Calculated properties

crystal; symmetry; case; method; remark; result
Ca₃Rh₈B₆; Fmmm; relaxed using the r2SCAN functional, a the shortest axis and c the longest; LAK; -; "resistivity–mean free path product for transport along a, constant-λ approximation 20.2 ×10⁻¹⁶ Ω m²; (ρ₀λ)_b, constant mean free path 25.0 ×10⁻¹⁶ Ω m²; ρ₀λ product along c (constant mean free path approximation) 22.1 ×10⁻¹⁶ Ω m²; resistivity scaling figure of merit ρλ (constant-λ approximation, from orientation-averaged σ) 22.3 ×10⁻¹⁶ Ω m²"
gas-phase reaction Se(OSiMe3)2 → Se(OSiMe3) + OSiMe3; -; -; a collision-limit estimate on CCSD(T)//PBE0-D3(BJ); not checked against measurements; "common logarithm of an upper bound on the high-pressure-limit rate constant in s⁻¹ at 200 °C -13.0; common logarithm of an upper bound on the high-pressure-limit rate constant in s⁻¹ at 300 °C -7.2; common logarithm of an upper bound on the high-pressure-limit rate constant in s⁻¹ at 400 °C -3.1"